Simulation summary

## RuCo3Si8 (space group Cmmm)
DFT-PBEsol results
heat of formation: -0.51 eV atom⁻¹

## In (space group I41/amd)
DFT (LDA) results
density of electronic states g(E) within roughly 0.2 eV on either side of the Fermi level: 0.520 states/eV per atom
average Fermi velocity: 13.30 10⁵ m/s

## K6ZnTe4 (space group P63mc)
DFT-PBE results
density: 3.040 g/cc
⟨dNN⟩: 3.179 Å
lattice parameter along the a axis: 10.98 Å
unit-cell parameter c: 8.477 Å
mean distance between the zinc site and the 4 closest atoms: 2.756 Å

## TiMo (space group Cmme)
DFT-PBEsol results
remark: doubtful: it includes the strain energy of another functional's geometry
heat of formation: -0.02 eV atom⁻¹